We ran RPBE//rev-vdW-DF2 on SiH₃SiHSiH₃* on NbSi₂(101̄2) (Si-terminated) with 5.2 I per nm² pre-adsorbed (1.53 nm² cell) (remark: the same calculation in rev-vdW-DF2 missed its lab check on clean surfaces; the surface itself rearranges; the layer rearranges into a higher form than its reference, and a lower one may exist) and found that its formation energy with SiH₄(g) and H₂(g) as reference states is 0.79 eV.
We ran PBEsol ΔSCF on r²SCAN+rVV10 geometries on an F atom (bonded to C; one of 6 alike) of intact adsorbed hexafluoroacetylacetone (enol) on amorphous Al2O3 with 7.2 F per nm² (coverage 0.90 per nm²) (remark: not checked against measurements; one small patch, and a learned potential made the glass; the surface is metastable, as it has a lower form) and found that its F 1s chemical shift relative to F bonded to C in gas-phase Hhfac, mean over 6 alike atoms is 0.14 eV.
When the band of the symmetric Hf-C stretch of CH bonded to two C and Hf (mixed with the skeletal bend at Hf bonded to five C and three O; one mode per cell) at the reacting site after the step O-Hf(C5H5)(NMe2)(OH)* + H2O → O-Hf(C5H5)(OH)2* + HNMe2 (earlier: HfCp(NMe2)3 binds at O-H and loses NMe2 as HNMe2, then H2O replaces the grafted group's NMe2 with OH, releasing HNMe2) on (101)-oriented alpha-cristobalite SiO₂ with 4.9 Q3 Si-OH surface sites per nm² (1.6 nm² cell) is calculated with rev-vdW-DF2 (remark: not checked against measurements; the product may have lower forms; less sure, as it couples to atoms that were held), the IR band intensity per simulation cell (electric field along the surface normal) is 10 km/mol.
When an In atom (bonded to 5 O at 2.07 to 2.20 Å) in amorphous In-Ga-Zn-O (In:Ga:Zn = 1:1:2) (defect-free, quenched sample 8) is calculated with r²SCAN with semicore states (remark: such values missed their lab check, which had only other elements; a learned potential made the glass), the indium-115 quadrupolar coupling C_Q is 259 MHz.
We ran DFT-PBEsol on a (001) superlattice of anatase TiO2 and HfO2 (2 and 1 cation planes in turn, stress-free, space group C2/c, the ideal anatase cell's axes a ≤ b, single domain at 0 K and fixed strain) (remark: the same calculation in r2SCAN+rVV10 missed its lab check) and found that its orientationally averaged static dielectric constant is 40.8, its zero-frequency relative permittivity along the layer normal is 21.3, its static dielectric constant along a is 50.6, its b-axis static dielectric constant is 50.6 and its c-axis static κ is 21.4.
When Si on Hf's site next to W on Hf's site in HfZrO4 [Pc] (polar orthorhombic phase, Hf and Zr in alternate (001) planes, charge +1, spin 1/2, about C1 symmetry, nucleus: Si with 4 O at 1.64 to 1.69 Å, part of the defect, 4.15 Å from the atom with the most spin) is calculated with PBEsol on HSE06 geometries, the integrated spin magnetization in the atom's Voronoi volume is 0.000 electrons.
We ran r²SCAN on HSE06 geometries on a Ca–Mg defect pair (Ca_{Al}–Mg_{Al}) in aluminium nitride (AlN) (charge -1, spin 1/2, about Cs symmetry, nucleus: N with 2 Al at 1.86 Å, 1 Mg at 2.08 Å and 1 Ca at 2.19 Å, with the most spin) (remark: in a test radical the isotropic part was over 25% off the all-electron value) and found that its isotropic ¹⁴N hfcc is 41.5 MHz and its dipolar hyperfine coupling T of ¹⁴N (A∥ = A_iso + 2T) is 34.8 MHz.
When La-doped t-HfO₂ (P42/nmc, 12.5% cation substitution, 3.12% of O sites vacant for charge compensation, dopants filling successive cation planes normal to the polar-phase c axis) (stress-free, Hf28La4O62 cell) is calculated with DFT-r2SCAN (remark: the same calculation in r2SCAN+rVV10 missed its lab check; the polar phase is strongly distorted; the tetragonal cell is distorted, and is tetragonal only on average), the E − E_Pca2_1 is -25.8 meV per formula unit.
We ran RPBE on a lone Pt adatom at a square-microfaceted A step on Hf(0001) (remark: the same calculation in r2SCAN+rVV10 missed its lab check on barriers; the slab's magnetism may be an artefact) and found that its activation energy for adatom hopping on the upper terrace is 0.415 eV, its step-descent barrier by hopping, from the upper step edge is 1.137 eV, its Ehrlich–Schwoebel barrier for hopping (step-descent saddle energy minus terrace saddle energy) is 0.827 eV, its step-descent barrier by exchange, from the upper step edge is 1.010 eV and its Ehrlich–Schwoebel barrier for exchange (step-descent saddle energy minus terrace saddle energy) is 0.700 eV.
When the first transition state in the aqueous cleavage of the Si-N bond of Si(OH)3-NHSiH3 (a cluster model of silicon nitride) by water (6 further explicit waters, in pure water, associative path; at this point: Si-O forms) is calculated with ωB97M-V/SMD//B3LYP-D4, the Wiberg bond index of the Si–N bond to the leaving group is 0.45, the intrinsic atomic orbital partial charge on the central silicon atom is 1.83 e, the q_IAO(leaving N) is -0.94 e and the Wiberg bond order of the Si–O bond being formed is 0.22.
When nitrogen substituting for oxygen near the interface of amorphous HfO₂ on amorphous InGa₃Zn₂O₈ (2.3 Å into the amorphous InGa3Zn2O8 from interface 1, at a site bonded to 2 Ga + 1 In) is calculated with DFT-HSE06 (remark: one site in one model; its depth differs with its charge), the spin-only total magnetic moment of the supercell, charge state +5 is 0.00 μ_B, the d(N–O), shortest bond of the N atom, q = +5 is 1.213 Å and the atomic charge of N in the intrinsic atomic orbital basis, charge state +5 is 0.38 e.
We ran ωB97M-V/SMD//B3LYP-D4 on the wet-etch reaction in which liquid water breaks the Si-Si bond of silicon modeled as a SiF₃-SiH₂SiH₃ cluster (3 further explicit waters, in pure water, associative path) (remark: this method missed its lab check) and found that its largest free energy barrier at 25 °C measured from the reactants or any preceding minimum is 86.1 kJ mol⁻¹ and its log10 of the reaction rate per bond in 1/s from the Eyring equation for pure water at 25 °C is -2.3.